Simulation summary

formula; case; method; specific surface energy [J/m²]
silver subfluoride (Ag2F); (01-11) slab; r²SCAN+rVV10; 0.8